Relaxed structures from a DFT study of these cases:
- cleavage on the (111) plane of Ge (Fd-3m)
- the (111) surface of Ge (Fd-3m); cut between atomic planes 2.46 Å apart

They can include metastable forms, forms that only their symmetry keeps from distorting, and reference structures, such as a clean host or a free molecule. Many lattices were held, and may come from another functional. Learned potentials proposed many of the starting structures, and made any amorphous part.

A slab (18 Ge atoms), relaxed in r2SCAN with the first 6 atoms held:
18
Lattice="4.017 0 0 2.0085 3.4789 0 0 0 39.6" pbc="T T F"
Ge 2.009 1.16 16.09
Ge 4.017 2.319 16.91
Ge 4.017 2.319 19.37
Ge 0 0 20.19
Ge 0 0 22.649
Ge 2.009 1.16 23.469
Ge 2.009 1.16 6.272
Ge 4.017 2.319 7.028
Ge 4.017 2.319 9.522
Ge 0 0 10.33
Ge 0 0 12.802
Ge 2.009 1.16 13.625
Ge 2.009 1.16 25.934
Ge 4.017 2.319 26.757
Ge 4.017 2.319 29.229
Ge 0 0 30.037
Ge 0 0 32.531
Ge 2.009 1.16 33.287

A slab (18 Ge atoms, net moment 1.9 μB), relaxed in r2SCAN with the first 6 atoms held:
18
Lattice="4.017 0 0 2.0085 3.4789 0 0 0 39.6" pbc="T T F"
Ge 2.009 1.16 16.09
Ge 4.017 2.319 16.91
Ge 4.017 2.319 19.37
Ge 0 0 20.19
Ge 0 0 22.649
Ge 2.009 1.16 23.469
Ge 2.001 1.176 6.274
Ge 4.01 2.335 7.044
Ge 4.018 2.329 9.537
Ge 4.018 0.01 10.348
Ge 4.018 0.004 12.813
Ge 2.01 1.163 13.63
Ge 2.01 1.157 25.932
Ge 4.019 2.316 26.751
Ge 4.02 2.32 29.22
Ge 0.003 0.001 30.034
Ge 2.016 3.476 32.53
Ge 2.015 1.157 33.301

A slab (36 Ge atoms, net moment 3.7 μB), relaxed in r2SCAN with the first 12 atoms held:
36
Lattice="4.017 0 0 0 6.9577 0 0 0 39.6" pbc="T T F"
Ge 2.009 1.16 16.09
Ge 0 4.638 16.09
Ge 0 2.319 16.91
Ge 2.009 5.798 16.91
Ge 0 2.319 19.37
Ge 2.009 5.798 19.37
Ge 0 0 20.19
Ge 2.009 3.479 20.19
Ge 0 0 22.649
Ge 2.009 3.479 22.649
Ge 2.009 1.16 23.469
Ge 0 4.638 23.469
Ge 2.009 1.16 6.259
Ge 0 4.638 6.259
Ge 0 2.319 7.032
Ge 2.009 5.798 7.032
Ge 0 2.319 9.529
Ge 2.009 5.798 9.529
Ge 0 0 10.342
Ge 2.009 3.479 10.342
Ge 0 0 12.811
Ge 2.009 3.479 12.811
Ge 2.009 1.16 13.628
Ge 0 4.638 13.628
Ge 2.009 1.16 25.931
Ge 0 4.638 25.931
Ge 0 2.319 26.748
Ge 2.009 5.798 26.748
Ge 0 2.319 29.217
Ge 2.009 5.798 29.217
Ge 0 0 30.03
Ge 2.009 3.479 30.03
Ge 0 0 32.527
Ge 2.009 3.479 32.527
Ge 2.009 1.16 33.3
Ge 0 4.638 33.3

A slab (36 Ge atoms), relaxed in r2SCAN with the first 12 atoms held:
36
Lattice="4.017 0 0 0 6.9577 0 0 0 39.6" pbc="T T F"
Ge 2.008 1.16 16.09
Ge 4.017 4.639 16.09
Ge 4.017 2.319 16.91
Ge 2.008 5.798 16.91
Ge 4.017 2.319 19.37
Ge 2.008 5.798 19.37
Ge 4.017 0 20.19
Ge 2.008 3.479 20.19
Ge 4.017 0 22.649
Ge 2.008 3.479 22.649
Ge 2.008 1.16 23.469
Ge 4.017 4.639 23.469
Ge 3.986 4.532 5.805
Ge 1.974 0.944 6.82
Ge 3.983 2.33 7.047
Ge 1.978 5.484 6.969
Ge 4.006 2.329 9.547
Ge 1.995 5.84 9.47
Ge 4.004 0.009 10.345
Ge 1.998 3.513 10.342
Ge 4.01 0.01 12.805
Ge 2.002 3.496 12.808
Ge 2.002 1.172 13.626
Ge 4.011 4.652 13.633
Ge 2.014 1.148 25.933
Ge 0.005 4.625 25.926
Ge 0.006 2.309 26.754
Ge 2.014 5.781 26.751
Ge 0.012 2.311 29.214
Ge 2.018 5.764 29.217
Ge 0.01 6.949 30.012
Ge 2.021 3.437 30.089
Ge 0.033 6.947 32.512
Ge 2.038 3.793 32.59
Ge 2.042 1.376 32.739
Ge 0.03 4.745 33.754

A slab (72 Ge atoms, net moment 7.4 μB), relaxed in r2SCAN with the first 24 atoms held:
72
Lattice="8.0341 0 0 4.017 6.9577 0 0 0 39.6" pbc="T T F"
Ge 2.009 1.16 16.09
Ge 6.026 1.16 16.09
Ge 4.017 4.638 16.09
Ge 8.034 4.638 16.09
Ge 4.017 2.319 16.91
Ge 8.034 2.319 16.91
Ge 6.026 5.798 16.91
Ge 10.043 5.798 16.91
Ge 4.017 2.319 19.37
Ge 8.034 2.319 19.37
Ge 6.026 5.798 19.37
Ge 10.043 5.798 19.37
Ge 0 0 20.19
Ge 4.017 0 20.19
Ge 2.009 3.479 20.19
Ge 6.026 3.479 20.19
Ge 0 0 22.649
Ge 4.017 0 22.649
Ge 2.009 3.479 22.649
Ge 6.026 3.479 22.649
Ge 2.009 1.16 23.469
Ge 6.026 1.16 23.469
Ge 4.017 4.638 23.469
Ge 8.034 4.638 23.469
Ge 2.009 1.16 6.259
Ge 6.026 1.16 6.259
Ge 4.017 4.638 6.259
Ge 8.034 4.638 6.259
Ge 4.017 2.319 7.032
Ge 8.034 2.319 7.032
Ge 6.026 5.798 7.032
Ge 10.043 5.798 7.032
Ge 4.017 2.319 9.529
Ge 8.034 2.319 9.529
Ge 6.026 5.798 9.529
Ge 10.043 5.798 9.529
Ge 0 0 10.342
Ge 4.017 0 10.342
Ge 2.009 3.479 10.342
Ge 6.026 3.479 10.342
Ge 0 0 12.811
Ge 4.017 0 12.811
Ge 2.009 3.479 12.811
Ge 6.026 3.479 12.811
Ge 2.009 1.16 13.628
Ge 6.026 1.16 13.628
Ge 4.017 4.638 13.628
Ge 8.034 4.638 13.628
Ge 2.009 1.16 25.931
Ge 6.026 1.16 25.931
Ge 4.017 4.638 25.931
Ge 8.034 4.638 25.931
Ge 4.017 2.319 26.748
Ge 8.034 2.319 26.748
Ge 6.026 5.798 26.748
Ge 10.043 5.798 26.748
Ge 4.017 2.319 29.217
Ge 8.034 2.319 29.217
Ge 6.026 5.798 29.217
Ge 10.043 5.798 29.217
Ge 0 0 30.03
Ge 4.017 0 30.03
Ge 2.009 3.479 30.03
Ge 6.026 3.479 30.03
Ge 0 0 32.527
Ge 4.017 0 32.527
Ge 2.009 3.479 32.527
Ge 6.026 3.479 32.527
Ge 2.009 1.16 33.3
Ge 6.026 1.16 33.3
Ge 4.017 4.638 33.3
Ge 8.034 4.638 33.3

A slab (72 Ge atoms), relaxed in r2SCAN with the first 16 atoms held:
72
Lattice="8.0341 0 0 4.017 6.9577 0 0 0 42" pbc="T T F"
Ge 2.008 1.159 18.55
Ge 6.025 1.159 18.55
Ge 4.016 4.638 18.55
Ge 8.034 4.638 18.55
Ge 4.016 2.318 19.37
Ge 8.034 2.318 19.37
Ge 6.025 5.797 19.37
Ge 10.042 5.797 19.37
Ge 4.016 2.318 21.829
Ge 8.034 2.318 21.829
Ge 6.025 5.797 21.829
Ge 10.042 5.797 21.829
Ge 2.008 3.478 22.649
Ge 6.025 3.478 22.649
Ge 4.016 6.957 22.649
Ge 8.034 6.957 22.649
Ge 6.017 5.802 7.375
Ge 6.018 1.163 8.104
Ge 2.001 1.055 8.815
Ge 4.102 4.695 8.815
Ge 7.934 4.695 8.815
Ge 4.149 2.242 9.351
Ge 7.888 2.242 9.351
Ge 10.035 5.962 9.351
Ge 6.019 5.801 9.979
Ge 4.003 2.326 11.867
Ge 8.035 2.326 11.866
Ge 10.036 5.793 11.866
Ge 6.019 5.801 12.375
Ge 10.036 3.481 12.727
Ge 4.082 0.044 12.82
Ge 7.956 0.044 12.82
Ge 6.019 3.399 12.82
Ge 10.04 3.479 15.214
Ge 4.032 0.011 15.284
Ge 8.013 0.011 15.284
Ge 6.022 3.458 15.284
Ge 2.005 1.168 16.076
Ge 6.023 1.16 16.121
Ge 4.007 4.635 16.076
Ge 8.038 4.635 16.075
Ge 2.009 3.477 25.11
Ge 6.027 3.477 25.11
Ge 4.018 6.956 25.113
Ge 8.035 6.955 25.11
Ge 2.01 1.158 25.929
Ge 6.026 1.158 25.929
Ge 4.018 4.636 25.929
Ge 8.035 4.637 25.92
Ge 1.997 1.15 28.397
Ge 6.04 1.15 28.397
Ge 8.036 4.636 28.375
Ge 4.019 4.651 28.397
Ge 4.019 2.317 29.165
Ge 8.036 2.331 29.219
Ge 6.039 5.789 29.22
Ge 10.032 5.789 29.219
Ge 4.015 2.319 31.65
Ge 8.032 2.32 31.688
Ge 6.024 5.798 31.689
Ge 10.04 5.797 31.688
Ge 8.032 0 32.447
Ge 4.015 0.006 32.499
Ge 2.012 3.476 32.5
Ge 6.018 3.476 32.499
Ge 4.015 0.602 34.92
Ge 2.527 3.178 34.921
Ge 5.503 3.178 34.92
Ge 4.016 6.957 34.87
Ge 1.896 1.096 36.032
Ge 6.135 1.095 36.03
Ge 4.015 4.766 36.032

A slab (36 Ge atoms), relaxed in r2SCAN with the first 12 atoms held:
36
Lattice="4.017 0 0 0 6.9577 0 0 0 39.6" pbc="T T F"
Ge 2.008 1.16 16.09
Ge 4.017 4.639 16.09
Ge 4.017 2.319 16.91
Ge 2.008 5.798 16.91
Ge 4.017 2.319 19.37
Ge 2.008 5.798 19.37
Ge 4.017 0 20.19
Ge 2.008 3.479 20.19
Ge 4.017 0 22.649
Ge 2.008 3.479 22.649
Ge 2.008 1.16 23.469
Ge 4.017 4.639 23.469
Ge 0.053 3.504 5.711
Ge 2.061 4.624 6.525
Ge 2.059 0.011 7.177
Ge 0.05 1.471 7.186
Ge 0.046 2.247 9.525
Ge 2.054 5.926 9.524
Ge 2.053 3.505 10.205
Ge 0.044 0.002 10.498
Ge 2.028 3.495 12.723
Ge 0.019 6.945 12.909
Ge 2.025 1.189 13.634
Ge 0.017 4.612 13.629
Ge 1.993 1.135 25.927
Ge 4.003 4.672 25.934
Ge 4 2.338 26.654
Ge 1.992 5.787 26.846
Ge 3.973 2.325 29.068
Ge 1.966 5.779 29.367
Ge 3.972 0.081 30.046
Ge 1.962 3.358 30.045
Ge 3.964 0.861 32.386
Ge 1.955 2.322 32.396
Ge 1.948 4.665 33.061
Ge 3.957 5.789 33.869
